Relaxed structures from a DFT study of a neutral Sn atom on Ge's site in clean Ge(001)-2×1

They can include metastable forms and reference structures, such as a clean host or a free molecule. Learned potentials proposed many of the starting structures, and made any amorphous part.

A slab (Ge111H16Sn), relaxed in r2SCAN+rVV10 with the first 32 atoms held:
128
Lattice="11.3144 0 0 0 11.3144 0 0 0 32.5" pbc="T T F"
H 3.415 0.586 6
H 9.072 0.586 6
H 5.071 2.242 6
H 10.728 2.242 6
H 0.586 3.415 6
H 6.244 3.415 6
H 2.242 5.071 6
H 7.899 5.071 6
H 3.415 6.244 6
H 9.072 6.244 6
H 5.071 7.899 6
H 10.728 7.899 6
H 0.586 9.072 6
H 6.244 9.072 6
H 2.242 10.728 6
H 7.899 10.728 6
Ge 4.243 1.414 7
Ge 9.9 1.414 7
Ge 1.414 4.243 7
Ge 7.072 4.243 7
Ge 4.243 7.072 7
Ge 9.9 7.072 7
Ge 1.414 9.9 7
Ge 7.072 9.9 7
Ge 0 0 8.414
Ge 5.657 0 8.414
Ge 2.829 2.829 8.414
Ge 8.486 2.829 8.414
Ge 0 5.657 8.414
Ge 5.657 5.657 8.414
Ge 2.829 8.486 8.414
Ge 8.486 8.486 8.414
Ge 1.414 1.415 9.818
Ge 7.071 1.414 9.824
Ge 4.243 4.243 9.824
Ge 9.9 4.243 9.818
Ge 1.414 7.071 9.825
Ge 7.072 7.072 9.818
Ge 4.243 9.9 9.818
Ge 9.9 9.9 9.825
Ge 2.828 -0.001 11.226
Ge 8.486 0 11.238
Ge 0 2.829 11.225
Ge 5.657 2.827 11.238
Ge 2.829 5.657 11.238
Ge 8.486 5.657 11.226
Ge 0 8.485 11.238
Ge 5.657 8.487 11.225
Ge 4.237 1.408 12.645
Ge 9.906 1.419 12.643
Ge 1.409 4.238 12.644
Ge 7.076 4.247 12.643
Ge 4.249 7.077 12.643
Ge 9.896 7.066 12.646
Ge 1.419 9.904 12.645
Ge 7.066 9.896 12.644
Ge 0.004 0.005 14.056
Ge 2.816 2.817 14.056
Ge 8.497 2.839 14.056
Ge 5.663 5.661 14.055
Ge 11.311 5.653 14.059
Ge 2.84 8.495 14.056
Ge 8.475 8.477 14.057
Ge 5.651 11.309 14.058
Ge 7.074 1.42 15.445
Ge 4.237 4.241 15.444
Ge 1.419 7.076 15.449
Ge 9.894 9.899 15.447
Ge 1.41 1.409 15.493
Ge 9.904 4.245 15.493
Ge 7.071 7.065 15.491
Ge 4.248 9.9 15.494
Ge 5.658 2.836 16.846
Ge 0 8.49 16.849
Ge 2.83 -0.001 16.914
Ge 8.481 0.002 16.852
Ge 11.311 2.824 16.916
Ge 2.826 5.654 16.853
Ge 8.492 5.66 16.916
Ge 5.658 8.477 16.914
Ge 4.271 1.441 18.288
Ge 9.87 1.391 18.302
Ge 7.051 4.223 18.294
Ge 1.434 4.262 18.297
Ge 4.221 7.04 18.301
Ge 9.933 7.097 18.299
Ge 1.391 9.877 18.298
Ge 7.098 9.911 18.293
Ge 5.677 0.014 19.692
Ge 8.429 2.784 19.717
Ge 2.885 2.88 19.705
Ge 5.647 5.637 19.719
Ge 0.022 5.676 19.717
Ge 2.771 8.425 19.709
Ge 8.551 8.54 19.717
Ge 11.289 11.294 19.711
Ge 1.419 1.449 21.01
Ge 9.854 4.254 21.03
Ge 7.087 7.113 21.027
Ge 4.205 9.893 21.001
Ge 7.055 1.373 21.211
Ge 4.266 4.257 21.224
Ge 1.405 7.041 21.24
Ge 9.932 9.916 21.244
Ge 11.31 2.862 22.396
Ge 8.473 5.696 22.443
Ge 5.652 8.528 22.398
Ge 2.779 11.295 22.399
Ge 5.595 2.74 22.647
Ge 8.503 0.015 22.685
Ge 2.861 5.658 22.691
Ge 0.007 8.466 22.7
Ge 4.05 1.386 23.989
Ge 9.974 1.527 23.996
Ge 1.462 4.092 23.999
Ge 9.757 7.097 24.04
Ge 4.282 7.225 23.994
Ge 1.607 9.795 24.028
Ge 7.113 9.771 24.008
Sn 7.249 4.065 24.21
Ge 0.783 0.634 24.77
Ge 10.659 4.954 24.829
Ge 4.961 10.592 24.8
Ge 6.397 6.423 24.9
Ge 2.4 2.376 25.613
Ge 8.089 8.124 25.64
Ge 3.309 8.876 25.63
Ge 9.196 3.136 25.786

A slab (Ge111H16Sn), relaxed in r2SCAN+rVV10 with the first 32 atoms held:
128
Lattice="11.3144 0 0 0 11.3144 0 0 0 32.5" pbc="T T F"
H 3.415 0.586 6
H 9.072 0.586 6
H 5.071 2.242 6
H 10.728 2.242 6
H 0.586 3.415 6
H 6.244 3.415 6
H 2.242 5.071 6
H 7.899 5.071 6
H 3.415 6.244 6
H 9.072 6.244 6
H 5.071 7.899 6
H 10.728 7.899 6
H 0.586 9.072 6
H 6.244 9.072 6
H 2.242 10.728 6
H 7.899 10.728 6
Ge 4.243 1.414 7
Ge 9.9 1.414 7
Ge 1.414 4.243 7
Ge 7.072 4.243 7
Ge 4.243 7.072 7
Ge 9.9 7.072 7
Ge 1.414 9.9 7
Ge 7.072 9.9 7
Ge 0 0 8.414
Ge 5.657 0 8.414
Ge 2.829 2.829 8.414
Ge 8.486 2.829 8.414
Ge 0 5.657 8.414
Ge 5.657 5.657 8.414
Ge 2.829 8.486 8.414
Ge 8.486 8.486 8.414
Ge 1.414 1.414 9.817
Ge 7.072 1.414 9.824
Ge 4.243 4.243 9.824
Ge 9.9 4.243 9.818
Ge 1.414 7.072 9.825
Ge 7.072 7.072 9.818
Ge 4.243 9.9 9.818
Ge 9.9 9.9 9.825
Ge 2.828 0 11.225
Ge 8.486 0.001 11.238
Ge 0.001 2.829 11.225
Ge 5.656 2.828 11.237
Ge 2.829 5.658 11.239
Ge 8.486 5.658 11.226
Ge 0 8.486 11.239
Ge 5.658 8.486 11.226
Ge 4.237 1.409 12.643
Ge 9.906 1.42 12.644
Ge 1.41 4.238 12.644
Ge 7.076 4.248 12.642
Ge 4.249 7.077 12.645
Ge 9.895 7.066 12.645
Ge 1.419 9.906 12.645
Ge 7.067 9.896 12.644
Ge 0.006 0.006 14.058
Ge 2.82 2.818 14.056
Ge 8.495 2.839 14.055
Ge 5.664 5.662 14.057
Ge 11.309 5.651 14.057
Ge 2.839 8.496 14.057
Ge 8.477 8.478 14.057
Ge 5.651 11.309 14.056
Ge 7.074 1.417 15.444
Ge 4.24 4.241 15.446
Ge 1.417 7.073 15.445
Ge 9.898 9.899 15.449
Ge 1.413 1.413 15.494
Ge 9.901 4.246 15.492
Ge 7.072 7.069 15.492
Ge 4.246 9.903 15.493
Ge 5.663 2.834 16.848
Ge 2.827 5.656 16.85
Ge 2.83 0 16.916
Ge 8.482 0.001 16.85
Ge 11.311 2.828 16.914
Ge 8.493 5.664 16.918
Ge 0.003 8.486 16.85
Ge 5.655 8.48 16.914
Ge 4.269 1.446 18.291
Ge 9.874 1.389 18.298
Ge 7.051 4.229 18.296
Ge 1.428 4.273 18.294
Ge 4.217 7.043 18.299
Ge 9.934 7.099 18.306
Ge 1.395 9.87 18.298
Ge 7.098 9.912 18.293
Ge 5.679 0.015 19.695
Ge 8.45 2.801 19.709
Ge 2.867 2.88 19.698
Ge 5.635 5.638 19.716
Ge 0.032 5.69 19.728
Ge 2.775 8.424 19.718
Ge 8.535 8.53 19.722
Ge 11.284 11.277 19.704
Ge 1.415 1.426 20.999
Ge 9.881 4.249 21.043
Ge 7.092 7.078 21.04
Ge 4.224 9.88 21.012
Ge 7.067 1.398 21.193
Ge 4.233 4.276 21.216
Ge 9.933 9.899 21.242
Ge 1.409 7.058 21.264
Ge 0.079 2.901 22.395
Ge 5.679 8.52 22.415
Ge 2.794 11.292 22.388
Ge 8.534 5.715 22.454
Ge 5.57 2.741 22.603
Ge 8.488 0.015 22.657
Ge 2.843 5.653 22.729
Ge 11.29 8.457 22.733
Ge 4.055 1.396 23.979
Ge 10.03 1.458 23.974
Ge 4.222 7.281 24.018
Ge 1.58 9.836 24.013
Ge 7.133 9.78 24.028
Ge 1.385 4.159 24.059
Ge 9.825 6.992 24.101
Sn 7.051 4.215 24.202
Ge 0.859 0.702 24.797
Ge 4.97 10.609 24.799
Ge 9.483 3.631 24.924
Ge 6.373 6.609 24.929
Ge 2.449 2.457 25.603
Ge 11.09 5.361 25.588
Ge 8.183 8.162 25.642
Ge 3.27 8.942 25.631
